Compound & Space group & System & Theory & Remark & Lattice thermal conductivity reduction at 300 K [%] & Increase in thermal resistivity at 300 K [m K/kW] \\
\hline
3C-SiC & - & point defect Pb_C, defect charge +3, spin moment 3 μB, concentration 1·10²⁰ cm⁻³, neglecting scattering by free electrons and holes & PBEsol (partly with r²SCAN force constants) + T-matrix and Boltzmann transport & the same calculation in r2SCAN missed its lab check on dopants that give free carriers; the defect's scattering is probably a little low; leaves out scattering by the defect's spin or reorientation; from a small supercell, whose images affect the defect strongly & 71 & 5.1 \\
diamond cubic Si & Fd-3m & interstitial Ru, neutral, 2 unpaired electrons, 1e20 defects/cm³ & r²SCAN + T-matrix and Boltzmann transport & this method missed its lab check; leaves out scattering by the defect's spin or reorientation & 59 & 8.6 \\